Computed values

P42/nmc HfO2(001) on P41212 SiO2(001)
functional: r2SCAN+rVV10 with HSE06 band edges
valence band offset of HfO2 with respect to SiO2: 0.74 eV
conduction band offset of HfO2 with respect to SiO2: -0.51 eV

orthorhombic InOF (101)/monoclinic As2Se3 (010) heterostructure
functional: r2SCAN+rVV10 with HSE06 band edges
valence band offset of InOF with respect to As2Se3: -1.99 eV
conduction band offset of InOF with respect to As2Se3: -0.81 eV

tetragonal HgCdTe2 (001) [zincblende (100)]/trigonal SnSe2 (0001) heterostructure
functional: r2SCAN+rVV10 with HSE06 band edges
valence band offset of HgCdTe2 with respect to SnSe2: 1.17 eV
conduction band offset of HgCdTe2 with respect to SnSe2: 0.33 eV

cubic KCl (100)/orthorhombic LaAsTe (101) heterostructure
functional: r2SCAN+rVV10 with HSE06 band edges
valence band offset of KCl with respect to LaAsTe: -3.74 eV
conduction band offset of KCl with respect to LaAsTe: 2.40 eV